rev-vdW-DF2//r2SCAN+rVV10 gives the etch reaction PbF2(s) + HCl(g) → PbFCl(g) + HF(g) of bulk solid phase of PbF2 (space group Fm-3m) (remark: only r2SCAN+rVV10 has a lab check's verdict) an overall reaction energy per atom removed of 1.92 eV. RPBE//r2SCAN+rVV10 gives the etch reaction CdF2(s) + 2 CH3OH(g) → Cd(OCH3)2(g) + 2 HF(g) of bulk solid phase of CdF2 (space group Fm-3m) (remark: only r2SCAN+rVV10 has a lab check's verdict) an overall reaction energy per atom removed of 2.39 eV.